{"formula": "ordered Cs0.5Rb0.5H", "sg": "R-3m, no. 166", "case": "(11-20)-oriented surface, 4.4 Å thick", "xc": "DFT (PBE)", "ionisation energy [eV]": 3.21}
{"formula": "CdHgTe2", "sg": "Cm", "xc": "WC", "remark": "doubtful: it includes the strain energy of another functional's geometry", "ΔH_f [eV/atom]": -0.26}
{"formula": "WC-type MoN", "sg": "P-6m2", "case": "(11-20) surface, 5.7 Å film", "xc": "DFT (PBEsol)", "electronic DOS in a window of about ±0.2 eV centered on the Fermi energy [states/eV per atom]": 0.487}
{"formula": "In2AlSb3", "sg": "P3m1, no. 156", "case": "(11-20)-oriented surface, 6.8 Å thick", "xc": "DFT (PBE)", "calculated minimum direct band gap [eV]": 0.476}
{"formula": "ordered W0.5Mo0.5O2", "sg": "Cmmm, no. 65", "case": "(100)-oriented surface, 13.9 Å thick", "xc": "DFT (PBEsol)", "E_vac − E_F [eV]": 5.48}
{"formula": "Ta2VC3", "sg": "Immm", "case": "(001) surface, 9.3 Å film", "xc": "DFT (PBE)", "electronic DOS in a window of about ±0.2 eV centered on the Fermi energy [states/eV per atom]": 0.542}
{"formula": "NbWTi2O8", "sg": "Cm, no. 8", "xc": "rSCAN", "electronic DOS in a window of about ±0.4 eV centered on the Fermi energy [states/eV per atom]": 0.152}
{"formula": "3R-copper indium oxide", "case": "neutral Cu_In center, in-plane strain: -2% biaxial, plane: (0001), cell size: 28 atoms, μ_i = μ_i(pure element)", "xc": "PET-OMat-S (machine-learned potential)", "ΔE_f [eV]": 2.68}
{"formula": "HfNb3Al2C2", "sg": "P3m1, no. 156", "xc": "PET-OMAD-S (machine-learned potential)", "isotropic shear modulus μ (Hill approximation) [GPa]": 103.1, "VRH Young's modulus [GPa]": 252.3, "single-crystal elastic constant C11 [GPa]": 274.4, "single-crystal elastic constant C12 [GPa]": 78.49, "single-crystal elastic constant C13 [GPa]": 97.27, "single-crystal elastic constant C33 [GPa]": 276.9}
{"formula": "InGaAl2Se6", "sg": "P1", "xc": "r2SCAN+D3(BJ)", "remark": "doubtful: it includes the strain energy of another functional's geometry", "ΔH_f [eV/atom]": -0.84}
{"formula": "Co3Ni3P4", "sg": "Pmm2, no. 25", "case": "neutral v_Ni center (11-fold site), calculated in a cell of 30 atoms", "xc": "DFT (PBE)", "remark": "doubtful: the average over energy may be far from the value at the Fermi level itself, and can even change the other way", "electronic DOS in a window of about ±0.4 eV centered on the Fermi energy [states/eV per atom]": 0.451}
{"formula": "NaKCl2", "sg": "P4/mmm", "xc": "DFT (PBEsol)", "average volume per atom [Å³ per atom]": 26.5}
{"formula": "gallium orthoniobate", "sg": "C2/m, no. 12", "case": "(001)-oriented surface, 12.6 Å thick", "xc": "DFT (PBEsol)", "ionisation energy [eV]": 6.99}
{"formula": "ordered MoS1.5Te0.5", "sg": "P3m1, no. 156", "case": "neutral Mo_i center, calculated in a cell of 24 atoms", "xc": "r2SCAN+rVV10", "remark": "doubtful: the moment doesn't fit the electron count, so bands are partly filled on this k-mesh", "total magnetization of the cell [Bohr magnetons]": 0.872, "largest local spin magnetic moment μ_spin [Bohr magnetons]": 0.392}
{"formula": "Ga3YN4", "sg": "P-43m, no. 215", "case": "Cd_Y center, 1-in-4 replacement", "xc": "PET-OMat-S (machine-learned potential)", "substitutional energy [eV]": 4.28}
{"formula": "Ni3Sb4", "sg": "C2/m, no. 12", "case": "(001)-oriented surface, 5.2 Å thick", "xc": "DFT (PBEsol)", "mean nearest-neighbour distance [angstrom]": 2.537, "distance between the top and bottom atomic planes of the slab [angstrom]": 3.396, "separation of the closest pair of atoms [angstrom]": 2.508}
{"formula": "orthorhombic chromous iodide", "case": "2D slab, 4 monolayers", "xc": "PBE+U", "net magnetization [Bohr magnetons per atom]": 1.33}
{"formula": "face-centered cubic titanium", "case": "neutral H_i center, 27-atom supercell, elemental reference states", "xc": "PET-OMAD-S (machine-learned potential)", "ΔE_f [eV]": -0.81}
{"formula": "IrPtGe2", "sg": "Pmc2_1, no. 26", "case": "(010)-oriented surface, 18.8 Å thick", "xc": "DFT-LDA", "remark": "doubtful: it includes the strain energy of another functional's geometry", "surface energy [J m⁻²]": 1.97}
{"formula": "SbTaS2Se2", "sg": "P-6m2, no. 187", "case": "neutral S_Se center, 24-atom supercell, elemental reference states", "xc": "PET-OMat-S (machine-learned potential)", "remark": "doubtful: it includes the strain energy of another functional's geometry", "ΔE_f [eV]": -0.36}
{"formula": "BST 50/50", "sg": "Cm, no. 8", "case": "Fe_Ti center (site 1 of 2), 1-in-6 replacement", "xc": "LAK", "remark": "doubtful: it includes the strain energy of another functional's geometry", "substitutional energy [eV]": 6.73}
{"formula": "gallium(III) antimonide", "case": "thin (110)-oriented layer, t ≈ 13 Å, outermost Sb atoms replaced with N", "xc": "DFT (PBE)", "electronic DOS in a window of about ±0.2 eV centered on the Fermi energy [states/eV per atom]": 0.371}
{"formula": "Heusler Ni2MnSn", "sg": "Fm-3m, no. 225", "case": "(110)-oriented surface, 4.2 Å thick", "xc": "DFT (PBEsol)", "surface energy [J m⁻²]": 1.50}
{"formula": "Sr2OS", "sg": "R-3m, no. 166", "case": "(11-20)-oriented surface, 5.9 Å thick", "xc": "DFT-LDA", "calculated minimum direct band gap [eV]": 1.520}